Simulation summary

the aqueous equilibrium [CdCl(H2O)5]⁺ + Cl⁻ ⇌ [CdCl2(H2O)4] + H2O by ωB97M-V/SMD//B3LYP-D4 with 12 explicit outer waters (remark: this method missed its lab check; the method's mean absolute error on like measurements is 1.8 log units) -> log10 of the association constant at 25 °C -2.3, standard Gibbs free energy of reaction at 25 °C 13.0 kJ mol⁻¹
the aqueous equilibrium [Ga(NH3)4(H2O)2]³⁺ + NH3 ⇌ [Ga(NH3)5(H2O)]³⁺ + H2O by ωB97M-V/SMD//B3LYP-D4 with 12 explicit outer waters plus a DLPNO-CCSD(T) correction found without them (remark: the same calculation in ωB97M-V/SMD missed its lab check; the method's mean absolute error on like measurements is 2.3 log units) -> log10 of the association constant at 25 °C 4.2
the aqueous equilibrium [Ru(H2O)6]³⁺ + C10H12N2O8⁴⁻ ⇌ [Ru(C10H12N2O8)(H2O)]⁻ + 5 H2O, ligand, in any protonation state: ethylenediaminetetraacetate by PBE0-D3(BJ)/SMD//B3LYP-D4 with no outer waters (remark: the same calculation in ωB97M-V/SMD missed its lab check; the method's mean absolute error on like measurements is 8.8 log units) -> log10 of the association constant at 25 °C 77.8
the aqueous equilibrium [Ni(H2O)6]²⁺ + NH3 ⇌ [Ni(NH3)(H2O)5]²⁺ + H2O by r2SCAN-D4/SMD//B3LYP-D4 with no outer waters (remark: the same calculation in ωB97M-V/SMD missed its lab check; the method's mean absolute error on like measurements is 8.8 log units) -> log10 of the association constant at 25 °C 7.0
reaction [Cd(H2O)7]²⁺ + C3H4N2 ⇌ [Cd(C3H4N2)(H2O)5]²⁺ + 2 H2O in aqueous solution, ligand, in any protonation state: pyrazole by DLPNO-CCSD(T)/CBS//B3LYP-D4 plus ωB97M-V/SMD solvation with no outer waters (remark: the same calculation in ωB97M-V/SMD missed its lab check; the method's mean absolute error on like measurements is 9.5 log units) -> log10 of the association constant at 25 °C 3.2
reaction of [Cu(H2O)6]²⁺ with C2H2N3⁻ in water to give [Cu(C2H2N3)(H2O)4]⁺ and 2 H2O, ligand, in any protonation state: 1,2,3-triazole by r2SCAN-D4/SMD//B3LYP-D4 with no outer waters (remark: the same calculation in ωB97M-V/SMD missed its lab check; the method's mean absolute error on like measurements is 8.8 log units) -> log10 of the association constant at 25 °C 15.5
reaction of [Co(H2O)6]²⁺ with C5H10NO2S⁻ in water to give [Co(C5H10NO2S)(H2O)3]⁺ and 3 H2O, ligand, in any protonation state: L-methioninate by PBE0-D3(BJ)/SMD//B3LYP-D4 with no outer waters (remark: the same calculation in ωB97M-V/SMD missed its lab check; the method's mean absolute error on like measurements is 8.8 log units) -> log10 of the association constant at 25 °C 17.8
displacement of H2O from [Bi(H2O)8]³⁺ by NH3 to form [Bi(NH3)(H2O)7]³⁺ in aqueous solution by LC-ωPBE-D3(BJ)/SMD//B3LYP-D4 with no outer waters (remark: the same calculation in ωB97M-V/SMD missed its lab check; the method's mean absolute error on like measurements is 8.8 log units) -> log10 of the association constant at 25 °C 5.4
the aqueous equilibrium [Mn(H2O)6]²⁺ + C2O4²⁻ ⇌ [Mn(C2O4)(H2O)4] + 2 H2O, ligand, in any protonation state: oxalate by r2SCAN-D4/SMD//B3LYP-D4 with 12 explicit outer waters (remark: the same calculation in ωB97M-V/SMD missed its lab check; the method's mean absolute error on like measurements is 1.9 log units) -> log10 of the association constant at 25 °C 7.2
formation of the neutral complex [Zn(C3H5NO2S)(H2O)2] from [Zn(H2O)6]²⁺ and C3H5NO2S²⁻ with release of 4 H2O in aqueous solution, ligand, in any protonation state: L-cysteinate by PBE0-D3(BJ)/SMD//B3LYP-D4 with no outer waters (remark: the same calculation in ωB97M-V/SMD missed its lab check; the method's mean absolute error on like measurements is 8.8 log units) -> log10 of the association constant at 25 °C 28.8
displacement of H2O from [Ga(H2O)6]³⁺ by C2H3N to form [Ga(C2H3N)(H2O)5]³⁺ in aqueous solution, ligand, in any protonation state: acetonitrile by r2SCAN-D4/SMD//B3LYP-D4 with 12 explicit outer waters (remark: the same calculation in ωB97M-V/SMD missed its lab check; the method's mean absolute error on like measurements is 1.9 log units; a structure keeps a stray imaginary mode) -> log10 of the association constant at 25 °C -1.5
conversion of [Mn(HO2)2(H2O)4] to [Mn(HO2)3(H2O)3]⁻ in water by uptake of one HO2⁻ anion and loss of H2O, ligand, in any protonation state: peroxide by PBE0-D3(BJ)/SMD//B3LYP-D4 with no outer waters (remark: the same calculation in ωB97M-V/SMD missed its lab check; the method's mean absolute error on like measurements is 8.8 log units) -> log10 of the association constant at 25 °C 5.5
reaction [Ru(H2O)6]²⁺ + C2H8N2 ⇌ [Ru(C2H8N2)(H2O)4]²⁺ + 2 H2O in aqueous solution, ligand, in any protonation state: ethylenediamine by ωB97M-V/SMD//B3LYP-D4 with 12 explicit outer waters (remark: this method missed its lab check; the method's mean absolute error on like measurements is 1.8 log units; a structure keeps a stray imaginary mode) -> log10 of the association constant at 25 °C 18.8, standard Gibbs free energy of reaction at 25 °C -107.5 kJ mol⁻¹
[In(H2O)6]^3+ + CO3^2- = [In(HCO3)(OH)(H2O)4]^+ + H2O (aqueous), ligand, in any protonation state: carbonate by ωB97M-V/C-PCM//B3LYP-D4 with no outer waters (remark: the same calculation in ωB97M-V/SMD missed its lab check) -> log10 of the association constant at 25 °C 48.1
reaction [Co(C2H8N2)(H2O)4]²⁺ + C2H8N2 ⇌ [Co(C2H8N2)2(H2O)2]²⁺ + 2 H2O in aqueous solution, ligand, in any protonation state: ethylenediamine by LC-ωPBE-D3(BJ)/SMD//B3LYP-D4 with no outer waters (remark: the same calculation in ωB97M-V/SMD missed its lab check; the method's mean absolute error on like measurements is 8.8 log units) -> log10 of the association constant at 25 °C 12.1